First-principles data

DFT (PBEsol) run on CuPtTeS (I-4m2) (remark: doubtful: the cell and its end members may not have kept one structure) finished: mixing enthalpy with respect to P4/mmm PtCuTe2 and P4/mmm PtCuS2 = 68.31 meV per atom
r2SCAN meta-GGA run on Pt2Cu2TeS3 (I4/mmm) (remark: doubtful: the cell and its end members may not have kept one structure) finished: mixing enthalpy with respect to P4/mmm PtCuTe2 and P4/mmm PtCuS2 = 71.57 meV per atom